PBE0-D3(BJ) gives the gas-phase reaction Ca(OiPr)2 → Ca(OiPr) + OiPr a Ca-O distance to the leaving ligand in the reactant of 2.025 Å, a total Wiberg-Mayer bond order to the leaving ligand of 0.35, a relaxed force constant of the bond that breaks of 234 N/m, a Bader charge on the leaving ligand in the reactant of -0.82 e and an electronic dissociation energy to unrelaxed fragments of 396 kJ/mol.
PBE0-D3(BJ) gives the gas-phase reaction Ca(OAc)2 → Ca(OAc) + OAc a Ca-O distance to the leaving ligand in the reactant of 2.265 Å, a total Wiberg-Mayer bond order to the leaving ligand of 0.32, a Bader charge on the leaving ligand in the reactant of -0.83 e and an electronic dissociation energy to unrelaxed fragments of 556 kJ/mol.